Computed values

At the DFT (PBEsol) level, a Mg2RuGa(10-10) slab (space group P63/mmc) (11.2-Å-thick slab) shows a surface energy per unit area of 1.7 J m⁻². At the hybrid DFT (HSE06) level, a V2FeGa(110) slab (space group Ama2) (9.3-Å-thick slab) (remark: doubtful: it includes the strain energy of another functional's geometry) shows a surface energy per unit area of 2.6 J m⁻².